La2O (P4/mmm) | r2SCAN+rVV10 | magnetization M 0.00 Bohr magnetons per atom
RbAuO2 (Cmcm) | DFT-r2SCAN | magnetization M 0.00 Bohr magnetons per atom
BaGeMg3N4 (P-1) | DFT-r2SCAN | magnetization M 0.00 Bohr magnetons per atom
lacunar spinel AlMo4S8 (F-43m) | DFT-PBEsol | magnetization M 0.08 Bohr magnetons per atom
Ga2GeO5 (Pnnm) | r2SCAN+rVV10 | magnetization M 0.00 Bohr magnetons per atom
IPr3S8Si2 (C2/c) | r2SCAN+rVV10 (remark: 4f moments left out) | magnetization M 0.00 Bohr magnetons per atom
Fe2GaMn (P4/mmm) | DFT-r2SCAN | magnetization M 2.04 Bohr magnetons per atom
CdMg2Te5Zn2 (I-4m2) | DFT-HSE06 | magnetization M 0.00 Bohr magnetons per atom